Calculated properties

At the RPBE level, SiGeC$_2$ (P4/mmm) shows a bulk modulus K of 191 GPa.